* protolytic cleavage of a ligand from TaBr5 by (CH3)3CNH2 yielding Ta((CH3)3CNH)Br4 and HBr in the gas phase: PW6B95-D3(BJ)//ωB97X-D3(BJ) (remark: the same calculation in ωB97M-V missed its lab check on activation energies) ΔH‡(298 K) relative to separated reactants on the singlet surface 30.7 kJ/mol
* protolytic cleavage of a ligand from WBr5 by CH3CH(CH3)OH yielding W(CH3CH(CH3)O)Br4 and HBr in the gas phase: r²SCAN-D4//ωB97X-D3(BJ) (remark: the same calculation in ωB97M-V missed its lab check on activation energies; strong spin-orbit coupling is left out) enthalpy barrier at 298 K with respect to the free reactants on the doublet potential energy surface -23.6 kJ/mol
* the gas-phase oxidative addition Co(CH2CHCH2)(CO)2 + CH4 → CoH(CH2CHCH2)(CH3)(CO)2: PBE0-D3(BJ)//ωB97X-D3(BJ) (remark: the same calculation in ωB97M-V missed its lab check on activation energies) ΔH‡(298 K) relative to separated reactants on the singlet surface 124.4 kJ/mol
* the gas-phase reaction MoH2Cp2 + Si(NH2)4 → MoH2(NH2)Cp + Si(NH2)3(cyclo[CHCHCHCHCH]), second reactant: a molecular model of an amino group; surface modeled: silicon nitride: PW6B95-D3(BJ)//ωB97X-D3(BJ) (remark: not checked against measurements; the saddle lies below the separated products; another of the model's groups binds in the highest saddle, which may lie too low; a lower saddle may exist) ΔH‡(298 K) relative to separated reactants on the singlet surface 241.8 kJ/mol
* Hf(OH)3Cl + H2O → Hf(OH)4 + HCl (gas-phase protonolysis): r²SCAN-D4//ωB97X-D3(BJ) (remark: the same calculation in ωB97M-V missed its lab check on activation energies; the saddle lies below the separated products) ΔH‡(298 K) relative to separated reactants on the singlet surface 8.4 kJ/mol
* B(CH3)3 + N2H4 → B(CH3)2(NHNH2) + CH4 (gas-phase protonolysis): r²SCAN-D4//ωB97X-D3(BJ) (remark: the same calculation in ωB97M-V missed its lab check on activation energies) ΔH‡(298 K) relative to separated reactants on the singlet surface 67.8 kJ/mol
* Hf(OH)3F + H2O → Hf(OH)4 + HF (gas-phase protonolysis): PBE0-D3(BJ)//ωB97X-D3(BJ) (remark: the same calculation in ωB97M-V missed its lab check on activation energies; the saddle lies below the separated products) ΔH‡(298 K) relative to separated reactants on the singlet surface 9.7 kJ/mol
* the gas-phase ligand exchange Rh(CH2CHCH2)(CO)2 + In(CH3)3 → Rh(CH3)(CO)2 + In(CH2CHCH2)(CH3)2: PBE0-D3(BJ)//ωB97X-D3(BJ) (remark: not checked against measurements; the saddle lies below the separated products) ΔH‡(298 K) relative to separated reactants on the singlet surface 36.9 kJ/mol
* the gas-phase protolysis CrO2Cl2 + N2H4 → CrO2(NH2NH)Cl + HCl: r²SCAN-D4//ωB97X-D3(BJ) (remark: the same calculation in ωB97M-V missed its lab check on activation energies) ΔH‡(298 K) relative to separated reactants on the singlet surface 5.3 kJ/mol
* the gas-phase protolysis Hf(OH)2Cl2 + H2O → Hf(OH)3Cl + HCl: PBE0-D3(BJ)//ωB97X-D3(BJ) (remark: the same calculation in ωB97M-V missed its lab check on activation energies; the saddle lies below the separated products) ΔH‡(298 K) relative to separated reactants on the singlet surface 17.9 kJ/mol
* the gas-phase protolysis SiHCl2OCH3 + CH3OH → SiHCl(OCH3)2 + HCl: CCSD(T)//ωB97X-D3(BJ) (remark: the same calculation in ωB97M-V missed its lab check on activation energies; part of the path wasn't followed, so the barrier may be higher) ΔH‡(298 K) relative to separated reactants on the singlet surface 48.6 kJ/mol
* WBr5 + CH3OH → W(CH3O)Br4 + HBr (gas-phase protonolysis): r²SCAN-D4//ωB97X-D3(BJ) (remark: the same calculation in ωB97M-V missed its lab check on activation energies; strong spin-orbit coupling is left out) enthalpy barrier at 298 K with respect to the free reactants on the doublet potential energy surface -15.6 kJ/mol
* gas-phase protonolysis CrO2Cl2 + (CH3)2NNH2 → CrO2(CH3N(CH3)NH)Cl + HCl: ωB97M-V//ωB97X-D3(BJ) (remark: this method missed its lab check on activation energies; part of the path wasn't followed, so the barrier may be higher) ΔH‡(298 K) relative to separated reactants on the singlet surface 22.6 kJ/mol
* gas-phase abstraction reaction of Nb(CH3O)5 with OH to give Nb(CH3O)4(HCHO) and H2O: r²SCAN-D4//ωB97X-D3(BJ) (remark: the same calculation in ωB97M-V missed its lab check on activation energies) enthalpy barrier at 298 K with respect to the free reactants on the doublet potential energy surface -98.5 kJ/mol
* the gas-phase abstraction Ga(C2H5)3 + F → Ga(CH3CH)(C2H5)2 + HF: ωB97M-V//ωB97X-D3(BJ) (remark: this method missed its lab check on activation energies; the saddle lies below the separated products) enthalpy barrier at 298 K with respect to the free reactants on the doublet potential energy surface -182.9 kJ/mol
* WBr4F + HF → WBr3F2 + HBr (gas-phase protonolysis): PBE0-D3(BJ)//ωB97X-D3(BJ) (remark: the same calculation in ωB97M-V missed its lab check on activation energies; strong spin-orbit coupling is left out) enthalpy barrier at 298 K with respect to the free reactants on the doublet potential energy surface 8.8 kJ/mol
* vapor-phase SiHCl insertion into a bond of GeH4 producing GeH3SiH2Cl: r²SCAN-D4//ωB97X-D3(BJ) (remark: the same calculation in ωB97M-V missed its lab check on activation energies; a lower saddle may exist) ΔH‡(298 K) relative to separated reactants on the singlet surface -17.4 kJ/mol
* the gas-phase protolysis YCp3 + HCl → YCp2Cl + CpH: PW6B95-D3(BJ)//ωB97X-D3(BJ) (remark: the same calculation in ωB97M-V missed its lab check on activation energies) ΔH‡(298 K) relative to separated reactants on the singlet surface -13.1 kJ/mol
* the gas-phase abstraction Pt(CH3)2(cod) + Br → Pt(cyclo[CH2CH2CHCHCH2CHCHCH])(CH3)2 + HBr, cod: 1,5-cyclooctadiene: PW6B95-D3(BJ)//ωB97X-D3(BJ) (remark: the same calculation in ωB97M-V missed its lab check on activation energies; the saddle lies below the separated products) enthalpy barrier at 298 K with respect to the free reactants on the doublet potential energy surface -14.1 kJ/mol
* Ni(CH2CHCH2)2 + PH3 → Ni(CH2CHCH2)(PH2) + CH3CHCH2 (gas-phase protonolysis): PW6B95-D3(BJ)//ωB97X-D3(BJ) (remark: the same calculation in ωB97M-V missed its lab check on activation energies) ΔH‡(298 K) relative to separated reactants on the singlet surface 95.3 kJ/mol
* exchange reaction SiH3N(CH3)2(g) + SiCl(CH3)3(g) → SiH2ClN(CH3)2(g) + SiH(CH3)3(g): ωB97M-V//ωB97X-D3(BJ) (remark: not checked against measurements) ΔH‡(298 K) relative to separated reactants on the singlet surface 158.2 kJ/mol
* the gas-phase ligand exchange In(CH3)3 + SiF4 → In(CH3)2F + SiF3CH3: r²SCAN-D4//ωB97X-D3(BJ) (remark: not checked against measurements) ΔH‡(298 K) relative to separated reactants on the singlet surface 48.9 kJ/mol
* gas-phase abstraction pathway from Ta(CH3O)5 + O to Ta(CH3O)4(HCHO) + OH: ωB97M-V//ωB97X-D3(BJ) (remark: this method missed its lab check on activation energies) enthalpic barrier at 298 K from infinitely separated reactants along the triplet reaction path -38.6 kJ/mol
* TiCl3I + HI → TiCl2I2 + HCl (gas-phase protonolysis): PW6B95-D3(BJ)//ωB97X-D3(BJ) (remark: the same calculation in ωB97M-V missed its lab check on activation energies) ΔH‡(298 K) relative to separated reactants on the singlet surface 56.5 kJ/mol